Mg<sub>2</sub>SSe in P-4m2, biaxial ε<sub>∥</sub> = +3.6%, (001) plane; r2SCAN; energy relative to the unstrained cell: 8.742 meV/atom; mean in-plane stress, positive in tension: 1.531 GPa
GaInS<sub>2</sub>, atomically thin sheet, in-plane ε<sub>xx</sub> = ε<sub>yy</sub> = +2%; PET-MAD-S 1.6 (machine-learned potential); energy relative to the unstrained cell: 6.815 meV/atom; mean in-plane stress, positive in tension: 1.728 N/m
CdO<sub>4</sub>Zn<sub>3</sub> in Cm, (100) biaxial strain, ε<sub>∥</sub> = +2%, ε<sub>⊥</sub> = 0; PBEsol; energy relative to the unstrained cell: 8.477 meV/atom; mean in-plane stress, positive in tension: 5.296 GPa
CrFeO<sub>3</sub> in R3c, biaxial ε<sub>∥</sub> = +1%, (0001) plane; SevenNet-0 (machine-learned potential); energy relative to the unstrained cell: 1.680 meV/atom; mean in-plane stress, positive in tension: 2.573 GPa
ilmenite-type manganese metagermanate, biaxial ε<sub>∥</sub> = +0.8%, (0001) plane; PET-OMat-S (machine-learned potential); energy relative to the unstrained cell: 1.599 meV/atom; mean in-plane stress, positive in tension: 2.900 GPa
tungsten(IV) sulfide (WS<sub>2</sub>) in P6<sub>3</sub>/mmc, biaxial ε<sub>∥</sub> = +0.8%, (0001) plane; PET-OMAD-S+D3(BJ) (machine-learned potential); energy relative to the unstrained cell: 2.109 meV/atom; mean in-plane stress, positive in tension: 2.521 GPa
Mg<sub>2</sub>SSe<sub>5</sub>Zn<sub>4</sub> in P3m1, biaxial ε<sub>∥</sub> = +1.6%, (0001) plane; MACE-MPA-0+D3(BJ) (machine-learned potential); energy relative to the unstrained cell: 4.062 meV/atom; mean in-plane stress, positive in tension: 1.700 GPa
Cd<sub>2</sub>SSe in P4/mmm, ε_[001] = -0.8%, uniaxial; PBEsol; energy relative to the unstrained cell: 0.555 meV/atom; uniaxial stress, positive in tension: -0.842 GPa
GeNi<sub>4</sub>Si<sub>3</sub> in Pm, shear strain of +2.25% between the [100] and [001] directions; GFN1-xTB (tight binding) (remark: doubtful: it relaxed to a cell whose proportions differ from the given one's by over 8%); energy relative to the unstrained cell: 0.879 meV/atom; shear stress: 0.862 GPa
Fe5Ni in Cmmm, +6.75% shear strain between [100] and [010]; EAM (force field); energy relative to the unstrained cell: 3.498 meV/atom; shear stress: 1.488 GPa
MgO<sub>6</sub>Sn<sub>5</sub> in P4mm, (001) biaxial strain, ε<sub>∥</sub> = +1.6%, ε<sub>⊥</sub> = 0; SevenNet-0+D3(BJ) (machine-learned potential); energy relative to the unstrained cell: 4.076 meV/atom; mean in-plane stress, positive in tension: 2.246 GPa
In<sub>2</sub>N<sub>5</sub>Sc<sub>3</sub> in I4/mmm, (001) biaxial strain, ε<sub>∥</sub> = +1.5%, ε<sub>⊥</sub> = 0; PBE; energy relative to the unstrained cell: 6.900 meV/atom; mean in-plane stress, positive in tension: 5.821 GPa